First-principles data

According to B1WC, ordered CdS0.25Se0.5Te0.25 (P-4m2) has a calculated bandgap energy of 1.2 eV.